Calculated properties

| compound | case | theory | remark | net growth per cycle (GPC) of Ir at 100 °C [atoms/nm²] |
|---|---|---|---|---|
| thermal ALD of Ir on Ir(111) from Ir(acac)(CO)2, then H2O | doses: 10 Pa for 2 s then 100 Pa for 10 s, with 5 s purges, acac: acetylacetonate | a mean-field microkinetic model on r2SCAN+rVV10//rev-vdW-DF2 (worse than guessing on published processes) | this model missed its lab check; the model has no sink for the precursor's carbon, so any that stays limits growth; no growth of Ir, with solid C favoured; that may be false, as this functional puts deposition too far uphill; not yet steady | 0.024 |